Calculated properties

[r²SCAN] tetragonal FePd2Zn (space group #123): iron 3d density of states at the Fermi energy per eV per iron atom = 0.94, palladium 4d density of states at the Fermi energy per eV per palladium atom = 0.18, zinc 3d density of states at the Fermi energy per eV per zinc atom = 0.007
[r²SCAN] tetragonal Y2Ni4Ge3Si (space group #115): bare conduction-electron plasma energy E_p = 4.81 eV, minimum unscreened ħω_p over polarizations = 3.99 eV, lowest bulk plasmon energy = 16.79 eV, −ε_1/ε_2 at 633 nm = 0.30, percentage of solar radiation absorbed by an opaque slab = 42 %, visible light transmittance of a 10 nm film = 38 %
[r²SCAN] CaAu11Sn (space group C2/m): Fermi-level DOS including spin-orbit effects = 0.28 per eV per atom
[r²SCAN] monoclinic NH4ScAs2O7 (space group #14): ΔE_f = -1.54 eV atom⁻¹
[r2SCAN+U] trigonal NaAgPuBr6 (space group #163): minimum Pu–Br interatomic distance = 2.77 Å, minimum Ag–Br interatomic distance = 2.88 Å, minimum Na–Br interatomic distance = 2.95 Å
[r²SCAN] monoclinic Eu2F5 (space group #15): minimum Eu–F interatomic distance = 2.36 Å
[r²SCAN] tetragonal BaHfPt (space group #129): reflectivity at 450 nm = 37 %, reflectivity at 550 nm = 43 %, reflectivity at 633 nm = 48 %, reflectivity at 650 nm = 50 %
[r²SCAN] tetragonal Ca2Zn7Al (space group #115): d_NN(Zn–Zn) = 2.46 Å, minimum Zn–Al interatomic distance = 2.56 Å, minimum Ca–Zn interatomic distance = 3.19 Å
[r2SCAN+U] monoclinic CuAs2O6 (space group #15): average volume per atom = 12.8 Å^3/atom
[r²SCAN] trigonal YHf2N3 (space group #164): Bader partial charge averaged over Y sites = 1.75 e, Bader partial charge averaged over Hf sites = 2.12 e, Bader partial charge averaged over N sites = -2.00 e
[r²SCAN] DyAl3 (space group Pm-3m): real dielectric function ε_1(633 nm) = 7.8, imaginary permittivity ε″ at 633 nm = 35
[r2SCAN+rVV10] C17H12Cl2N2O2Pb (space group P-1): main component V_zz of the EFG tensor at Pb = -19.0 ×10²¹ V/m², asymmetry parameter η of the Pb EFG tensor = 0.76